Calculated properties

InRbTe2 in I4/mcm by HSE06@PBE -> theoretical band gap 1.80 eV
ordered CdS0.5Te0.25Se0.25 in Pm by PET-OMAD-S (machine-learned potential) -> mean atomic volume 27.7 A^3/atom
CrNaSe2 in R-3m, Te on the Se site, 1 in 14 by r2SCAN -> net magnetic moment of the simulation cell (spin only) 21 μ_B, maximum spin magnetic moment on a single atom 2.981 μ_B
ScAlO3 in R3c, Sn substituting for Al, 1 in 8 by LDA -> net magnetic moment of the simulation cell (spin only) 0.998 μ_B, maximum spin magnetic moment on a single atom 0.261 μ_B